Computed values

* Be3CoO4 in Amm2: PBE+U (remark: not the ground state) max. atomic spin moment ms 2.400 Bohr magnetons
* tetragonal CdMnSe2 in I-42d: r2SCAN meta-GGA computed Eg^dir 1.779 eV
* ordered Ge0.5Sn0.5Se2, isolated sheet: DFT (PBE) CBM depth below vacuum 5.55 eV
* tetragonal Na3V6N11 in P4bm, under biaxial strain of +3.6% in the (100) plane, other dimensions fixed: DFT (PBEsol) mh* (harmonic average over directions) 1.962 m₀, strain energy per atom 14.18 meV atom⁻¹, average in-plane stress (tensile positive) 4.506 GPa
* ZnCdGaAl3O8 in R3m, +1.5% biaxial strain in the (0001) plane: DFT-LDA mh* (harmonic average over directions) 1.801 m₀
* tetragonal Ge4SnSeTe4 in P4mm: rev-vdW-DF2 (remark: doubtful) D(E) averaged from about 0.2 eV below to about 0.2 eV above EF 0.448 states/eV per atom
* tetragonal Sr2MoTiO6 in P4/mmm: PET-OMat-S (machine-learned potential) bulk modulus B0 157 GPa
* Mn2SSe in P-6m2, -1% uniaxial strain along [1-100]: DFT (PBE) (remark: doubtful) D(E) averaged from about 0.2 eV below to about 0.2 eV above EF 0.212 states/eV per atom
* trigonal VZrTiN3 in P3m1, under +1.5% shear between [11-20] and [0001]: DFT (PBEsol) D(E) averaged from about 0.2 eV below to about 0.2 eV above EF 0.503 states/eV per atom, strain energy per atom 1.448 meV atom⁻¹, shear stress 3.157 GPa
* CdHgTe2 in P3m1: DFT (PBE) atomic volume 36.6 Å³/atom
* orthorhombic GaAlPSb in I212121: DFT (PBEsol) (remark: doubtful: it includes the strain energy of another functional's geometry) heat of formation -0.23 eV per atom
* cubic PbHfO3 in Pm-3m: LAK (remark: doubtful: it includes the strain energy of another functional's geometry) relative energy vs. the Imma polymorph 25.79 meV atom⁻¹
* monoclinic Al3Se2S in Cm: PBE+D3(BJ) (remark: doubtful) conduction-band effective mass 0.45 m₀
* Cd3Zn5S5Se3 in Cm, +0.8% uniaxial strain along [010]: DFT (PBE) mh* (harmonic average over directions) 0.346 m₀, strain energy per atom 0.189 meV atom⁻¹, σ (uniaxial, tension positive) 0.506 GPa
* W3MoO12 in I4mm, -0.8% uniaxial strain along [001]: HSE06@PBE computed Eg^dir 1.996 eV
* NiSi2 in Fm-3m: GFN1-xTB (tight binding) c11 96.71 GPa, c12 97.43 GPa, c44 18.15 GPa
* WN in P63mc: r2SCAN meta-GGA minimum optical phonon frequency ω_min at the Γ point (imaginary modes negative) 88.91 cm^-1
* trigonal Y3Al2InN6 in P31m: rev-vdW-DF2 conduction-band effective mass 0.23 m₀
* trigonal ordered Cd0.5Zn0.5O in P3m1, P = 5 GPa: DFT (PBEsol) (remark: without LO-TO splitting) highest Γ-point phonon frequency 571 cm^-1
* rhombohedral HgMnSSe in R3m, fixed CdMnSSe cell: PBE+rVV10L total magnetic moment per atom 0.00 μB per atom
* trigonal Sn2PtS6 in P-3m1: r2SCAN+rVV10 computed Eg^dir 1.681 eV
* monoclinic RuCoNi2Si8 in P2/m, P = 7.5 GPa: r2SCAN meta-GGA D(E) averaged from about 0.4 eV below to about 0.4 eV above EF 0.234 states/eV per atom
* orthorhombic Zn5SSe3Te in Imm2: RPBE conduction-band effective mass 0.10 m₀
* tetragonal TiTaC2 in P4/mmm, uniaxial [100] strain of +1%: DFT (PBEsol) minimum optical phonon frequency ω_min at the Γ point (imaginary modes negative) 239.3 cm^-1
* PbSiGe6 in Amm2: SCAN computed Eg 0.00 eV
* trigonal FeCo8Ni in P3m1: DFT (PBEsol) cell parameter a 2.452 Å, lattice constant c 20.00 Å, ρ_calc 9.350 g cm⁻³, mean NN distance 2.430 Å
* orthorhombic Mg2CoO3 in Immm: PBE+U total magnetic moment per atom 0.00 μB per atom
* Zr3Ge3N8 in R3: PET-OMat-S (machine-learned potential) c11 159.1 GPa, c12 94.91 GPa, c13 139.2 GPa, c33 245.1 GPa, c44 42.20 GPa
* monoclinic In2Al2S3Se in Pm: DFT (PBEsol) shortest Se–neighbor distance in the first coordination shell 2.631 Å, first-shell Se bond distance (max.) 2.678 Å
* monoclinic CoNi2Pd in P2/m: optB88-vdW D(E) averaged from about 0.2 eV below to about 0.2 eV above EF 1.377 states/eV per atom, average vF 2.484 10⁵ m/s, spin polarisation near the Fermi level -78.22 %, max. atomic spin moment ms 1.740 Bohr magnetons
* rhombohedral AlGaSe3 in R32: DFT (PBEsol) c44 23.78 GPa, Poisson's ratio (Hill) 0.322, polycrystalline longitudinal elastic wave velocity vl 4.685 km s⁻¹, polycrystalline transverse sound velocity 2.402 km s⁻¹, Debye temperature derived from elastic moduli 291.1 K
* CdSnO2 in P4mm: rVV10 atomic volume 17.9 Å³/atom